Calculated properties

α-AlF₃(011̄2) with one extra AlF₃ formula unit, reaction AlI* + F* + HI(g) → AlI2* + HF(g) at the added Al atom (originally bonded to 5 F), 1.92 nm² surface cell by RPBE//r2SCAN+rVV10 (remark: not checked against measurements; a state may be metastable) → energy of reaction for ligand uptake 0.75 eV
fluorinated wurtzite ZnO(10-10), with 11.9 F per nm², reaction Zn(C2H5)* + F* + C2H6(g) → Zn(C2H5)2* + HF(g) at a top Zn atom (originally bonded to 4 F and 1 O), 1.34 nm² cell by HSE06-D3(BJ)//r2SCAN+rVV10 (remark: not checked against measurements; a state may be metastable; the surface is metastable, as it has a lower form) → energy of reaction for ligand uptake 1.58 eV
a-HfO₂ with 6.7 F/nm², reaction Hf* + F* + CH4(g) → Hf(CH3)* + HF(g) at a top Hf atom (originally bonded to 5 F and 1 O), 1.19 nm² surface cell by r2SCAN+rVV10 (remark: not checked against measurements; one patch of a glass that a learned potential made; the surface is metastable, as it has a lower form) → energy of reaction for ligand uptake 2.35 eV
clean a-Al₂O₃, reaction Al* + Hacnac(g) → Al(acnac)* + H* (on O) (acnac = 4-iminopent-2-en-2-olate) at a top Al atom (originally bonded to 3 O), 1.11 nm² surface cell by ωB97M-V//r2SCAN+rVV10 (remark: not checked against measurements; one patch of a glass that a learned potential made) → energy of reaction for ligand uptake -2.66 eV
GaF₃(011̄2) slab with one more GaF₃ unit, reaction Ga(CH3)2* + F* + Al(CH3)3(g) → Ga(CH3)3* + AlF(CH3)2(g) at the added Ga atom (originally bonded to 6 F), 2.01 nm² surface cell by ωB97M-V//r2SCAN+rVV10 (remark: not checked against measurements; a state may be metastable) → energy of reaction for ligand uptake -0.17 eV
(111)-oriented BaF₂ surface, reaction Ba* + F* + Al(CH3)3(g) → Ba(CH3)* + AlF(CH3)2(g) at a top Ba atom (originally bonded to 7 F), 1.48 nm² surface cell by rev-vdW-DF2//r2SCAN+rVV10 (remark: not checked against measurements) → energy of reaction for ligand uptake 1.02 eV
(1̄11)-oriented β-ZrF₄ surface, reaction Zr(hfac)3* + F* + Hhfac(g) → Zr(hfac)4* + HF(g) at a top Zr atom (originally bonded to 6 F), 1.80 nm² surface cell by ωB97M-V//r2SCAN+rVV10 (remark: not checked against measurements; a state may be metastable; crowded by its periodic images) → energy of reaction for ligand uptake 1.09 eV
(101̄4)-oriented NiCl₂ surface, reaction Ni* + en(g) → Ni(en)* (en = ethylenediamine) at a top Ni atom (originally bonded to 5 Cl), 1.44 nm² surface cell by rev-vdW-DF2//r2SCAN+rVV10 (remark: not checked against measurements) → energy of reaction for ligand uptake -1.99 eV
(111)-oriented CdF₂ surface, reaction Cd* + F* + CH3COOH(g) → Cd(CH3COO)* + HF(g) at a top Cd atom (originally bonded to 7 F), 1.50 nm² surface cell by ωB97M-V//r2SCAN+rVV10 (remark: not checked against measurements) → energy of reaction for ligand uptake -0.29 eV
fluorinated β-Ga₂O₃(010), θ(F) = 11.6 nm⁻², reaction Ga(C2H5)* + F* + Zn(C2H5)2(g) → Ga(C2H5)2* + ZnF(C2H5)(g) at a top Ga atom (originally bonded to 3 F and 2 O), 1.37 nm² surface cell by HSE06-D3(BJ)//r2SCAN+rVV10 (remark: not checked against measurements; a state may be metastable; the surface is metastable, as it has a lower form) → energy of reaction for ligand uptake 0.69 eV
a-SiO₂ with 4.1 F/nm², reaction Si* + F* + SiH4(g) → SiH* + SiH3F(g) at a top Si atom (originally bonded to 3 O and 1 F), 1.45 nm² surface cell by rev-vdW-DF2//r2SCAN+rVV10 (remark: not checked against measurements; one patch of a glass that a learned potential made) → energy of reaction for ligand uptake 0.21 eV
ZnF₂(110) slab with one more ZnF₂ unit, reaction Zn(acac)* + F* + Sn(acac)2(g) → Zn(acac)2* + SnF(acac)(g) at the added Zn atom (originally bonded to 5 F), 1.65 nm² surface cell by ωB97M-V//r2SCAN+rVV10 (remark: not checked against measurements) → energy of reaction for ligand uptake -0.72 eV
(100)-oriented HfF₄ surface, reaction HfI3* + F* + HI(g) → HfI4* + HF(g) at a top Hf atom (originally bonded to 6 F), 1.52 nm² surface cell by RPBE//r2SCAN+rVV10 (remark: not checked against measurements) → energy of reaction for ligand uptake 0.53 eV
bare bixbyite In2O3(111), reaction In(CH3COO)2* + CH3COOH(g) → In(CH3COO)3* + H* (on O) at a top In atom (originally bonded to 5 O), 1.78 nm² cell by HSE06-D3(BJ)//r2SCAN+rVV10 (remark: not checked against measurements; a state may be metastable) → energy of reaction for ligand uptake -1.61 eV
HfF₄(100) slab with one more HfF₄ unit, reaction Hf* + F* + Hacac(g) → Hf(acac)* + HF(g) at the added Hf atom (originally bonded to 6 F), 1.52 nm² surface cell by HSE06-D3(BJ)//r2SCAN+rVV10 (remark: not checked against measurements) → energy of reaction for ligand uptake -1.12 eV
fluorinated anatase TiO₂(101) at 10.3 F/nm², reaction Ti* + F* + CH4(g) → Ti(CH3)* + HF(g) at a top Ti atom (originally bonded to 4 O and 2 F), 1.16 nm² surface cell by RPBE//r2SCAN+rVV10 (remark: not checked against measurements; a state may be metastable) → energy of reaction for ligand uptake 2.10 eV
(011̄2)-oriented InF₃ surface, reaction In* + F* + SiBr4(g) → InBr* + SiFBr3(g) at a top In atom (originally bonded to 6 F), 1.17 nm² surface cell by ωB97M-V//r2SCAN+rVV10 (remark: not checked against measurements) → energy of reaction for ligand uptake -1.04 eV
bare (111) facet of bixbyite-structured Sc₂O₃, reaction Sc* + HCOOH(g) → Sc(HCOO)* + H* (on O) at a top Sc atom (originally bonded to 5 O), 1.67 nm² surface cell by ωB97M-V//r2SCAN+rVV10 (remark: not checked against measurements; a state may be metastable) → energy of reaction for ligand uptake -2.46 eV
MgCl2(10-14), reaction Mg* + en(g) → Mg(en)* (en = ethylenediamine) at a top Mg atom (originally bonded to 5 Cl), 1.56 nm² cell by HSE06-D3(BJ)//r2SCAN+rVV10 (remark: not checked against measurements) → energy of reaction for ligand uptake -1.91 eV
(010)-oriented YF₃ surface, reaction Y(OCH3)2* + F* + CH3OH(g) → Y(OCH3)3* + HF(g) at a top Y atom (originally bonded to 8 F), 1.66 nm² surface cell by ωB97M-V//r2SCAN+rVV10 (remark: not checked against measurements; a state may be metastable) → energy of reaction for ligand uptake 0.88 eV
bare monoclinic ZrO2(-111), reaction Zr* + H(Me2amd)(g) → Zr(Me2amd)* + H* (on O) (Me2amd = N,N'-dimethylacetamidinate) at a top Zr atom (originally bonded to 6 O), 1.33 nm² cell by r2SCAN+rVV10 (remark: not checked against measurements) → energy of reaction for ligand uptake -2.08 eV
ScF3(100) at its sixfold site, reaction Sc* + F* + SiCl4(g) → ScCl* + SiFCl3(g) at a top Sc atom (originally bonded to 6 F), 1.62 nm² cell by rev-vdW-DF2//r2SCAN+rVV10 (remark: not checked against measurements) → energy of reaction for ligand uptake -0.35 eV
(0001)-oriented LaF₃ surface, reaction LaI* + F* + SiI4(g) → LaI2* + SiFI3(g) at a top La atom (originally bonded to 9 F), 1.33 nm² surface cell by rev-vdW-DF2//r2SCAN+rVV10 (remark: not checked against measurements) → energy of reaction for ligand uptake -0.54 eV
GaN(0001), with three F for every four top Ga atoms, reaction GaCl2* + F* + HCl(g) → GaCl3* + HF(g) at a top Ga atom (originally bonded to 3 N and 3 F), 1.40 nm² surface cell by rev-vdW-DF2//r2SCAN+rVV10 (remark: not checked against measurements; a state may be metastable; the polar slab has an unscreened field) → energy of reaction for ligand uptake -0.35 eV